atomic O on the Ru/Si-terminated CsCl-type RuSi(110) surface, O adlayer at 9.6 at./nm² (7 at./cell), energetically preferred site of the most weakly held atom, rest of the layer still on the surface / rev-vdW-DF2 (remark: the layer reconstructs the surface, and other reconstructions may be lower; metastable, as a structure with another adatom moved lies lower) / ν_min(O) (lowest of 3 modes, fixed host) 299 cm^-1 / median of the three oxygen vibration frequencies in the rigid-lattice approximation 481 cm^-1 / O local vibrational mode (LVM) frequency, highest of three, host frozen 738 cm^-1
additional O atom in a-Hf41Si11N48, most stable site in one supercell, with Hf atoms at 2.05, 2.05 and 2.18 Å / DFT (r2SCAN) (remark: a most stable site has a host atom moved to another place, and a lower one may have been missed; a learned potential made the glass) / oxygen vibrational wavenumber in the fixed host (lowest of three modes) 223 cm^-1 / O local vibrational mode (LVM) frequency (middle of three, fixed host) 467 cm^-1 / ν_max of the three O modes (host fixed) 577 cm^-1